Calculated properties

Experimentally, bulk SiC (beta, F-43m) has a band gap of 2.4 eV. With HSE06@PBE, we obtain for a 3C-SiC(110) slab (F-43m) (H-passivated thin film, t = 12.3 Å) a calculated band gap of 2.75 eV.
Calculations on a sheet of HfTiS4 (P2/m) (1 layer) with r2SCAN+D3(BJ) (remark: doubtful) yield a mean electron mass of 0.46 electron masses.